DFT results

rev-vdW-DF2 predicts that Ru(η5-C5H5)2 adsorbed on clean Cu(111) (molecular adsorbate, areal density 1.14 nm⁻²) (remark: the same calculation in r2SCAN+rVV10 missed its lab check) has an adsorbate binding energy Eb (more negative = stronger binding) of -0.57 eV.
r2SCAN predicts that Al2O3 (space group R-3c) (corundum-type structure, in biaxial tension in (0001), equal strains in the plane, free along its normal) (remark: past the first instability in r2SCAN) has a mean in-plane true stress σ∥ (biaxial ε = 21%) of 53.5 GPa and a mean in-plane true stress σ∥ (biaxial ε = 22%) of 53.0 GPa.
r2SCAN-D4//ωB97X-D3(BJ) gives the gas-phase dissociative electron attachment e⁻ + Ni(CO)3(PH3) → Ni(CO)3⁻ + PH3 (remark: not checked against measurements; the double hybrid and the other functionals disagree) a 0 K thermochemical threshold energy of -0.35 eV.
ωB97M-V//ωB97X-D3(BJ) predicts that the gas-phase dissociation Si(NMe2)(OMe)3⁺ → Si(NMe2)(OMe)2 + OCH3⁺ (rearranged) (remark: not checked against measurements) has an E_diss at 0 K of 4.77 eV.